Simulation summary

Formula, Symmetry, System, Theory, Theoretical smallest direct gap [eV]
GaAlN2, No. 160, 4 GPa, HSE06, 4.228